amorphous SiO2 with a free OH density of 1.4 nm⁻², etch step (*O)3Si(OH) + HF(g) + HF(g) → (*O)3SiF + HF(g) + H2O(g) (HF replacing OH, with a second HF as the proton's relay), Si center with Si-O distances of 1.62, 1.64, 1.64 and 1.66 Å before reaction, 1.62 Å bond cleaved, 1.45 nm² simulation cell / HSE06-D3(BJ)//r2SCAN+rVV10 (remark: not checked against measurements; one patch of a glass that a learned potential made; one site of one small amorphous model; the surface is metastable, as it has a lower form) / co-adsorption energy of the two reactant molecules (negative if bound) -0.89 eV